MgMn4ZnAs4 (I-42m, No. 121) by hybrid DFT (HSE06) => computed band gap 0.92 eV
Li2BaCaI6 (Amm2, No. 38) by hybrid DFT (HSE06) => computed band gap 3.96 eV
MnNi4RuPt2 (I4/mmm, No. 139) by DFT (r2SCAN) => computed band gap 0.00 eV
Li2PtGe (F-43m, No. 216) by DFT (r2SCAN) => computed band gap 0.00 eV